Calculated properties

Formula & Space group & System & Theory & Remark & Surface energy γ [J/m2] \\
\hline
B2 NiAl & - & (110) face, thickness t = 16.2 Å & optB86b-vdW & doubtful: it includes the strain energy of another functional's geometry & 1.83 \\
chalcopyrite CuAlTe$_{2}$ & - & (110) face, thickness t = 6.4 Å & WC & doubtful: it includes the strain energy of another functional's geometry & 0.36 \\
RbNiFeAs$_{2}$ & I$\bar{4}$m2 & (100) face, thickness t = 7.6 Å & SevenNet-0 (machine-learned potential) & - & 0.68 \\
PdNiGeSi & Pmn2$_{1}$ & (010) face, thickness t = 11.5 Å & r2SCAN meta-GGA & - & 1.47 \\
BaSi$_{2}$ & P6/mmm & (11$\bar{2}$0) face, thickness t = 10.2 Å & DFT (PBEsol) & - & 0.49 \\
RuNi & P4/mmm & (110) face, thickness t = 5.4 Å & DFT-LDA & doubtful: it includes the strain energy of another functional's geometry & 3.14 \\
corundum-type In$_{2}$O$_{3}$ & R$\bar{3}$c & (0001) face, thickness t = 4.9 Å & DFT (PBE) & doubtful: it includes the strain energy of another functional's geometry & 1.14 \\
Nb2O5 & Pmmn & (010) surface, 12.9 Å film & r2SCAN meta-GGA & - & 0.80 \\